Within DFT-PBEsol, an In$_{\mathrm{Ag}}$ center in CsCl-type LaAg (1 in every 16 substituted) is found to have a density of states within about 0.4 eV of the Fermi level of 1.080 states/eV per atom. A Hg$_{\mathrm{Al}}$ center (3-fold site) in Ga$_{2}$Al$_{2}$N$_{3}$P [R3m] (1 in every 8 substituted) was studied in HSE12s, where its density of states within about 0.4 eV of the Fermi level equals 0.041 states/eV per atom. A neutral Cl vacancy in a sheet of RuTlOCl4 (28-atom cell) was studied in DFT-r2SCAN, where its density of states within about 0.4 eV of the Fermi level equals 0.454 states/eV per atom. Within DFT-PBEsol, Ru substituting for In in phi-AgIn2 [I4/mcm] (1 in 16) is found to have a density of states within about 0.4 eV of the Fermi level of 0.436 states/eV per atom. Within DFT (LDA), a neutral V$_{\mathrm{Pd}}$ center (site 1 of 3) in Sr$_{2}$MgPd$_{4}$Sb$_{3}$ [P-4m2] (supercell of 30 atoms) is found to have a density of states within about 0.4 eV of the Fermi level of 0.445 states/eV per atom. ordered W$_{1.5}$Mo$_{0.5}$CuAl$_{5}$ [P4/mmm] was studied in DFT-PBEsol, where its density of states within about 0.4 eV of the Fermi level equals 0.180 states/eV per atom. BaPtAl$_{2}$ [R3m] was studied in DFT-PBEsol, where its density of states within about 0.4 eV of the Fermi level equals 0.679 states/eV per atom. Within MS-B86bl, Ta$_{3}$InB$_{2}$ [P6$_{3}$/mmc] is found to have a density of states within about 0.4 eV of the Fermi level of 0.286 states/eV per atom.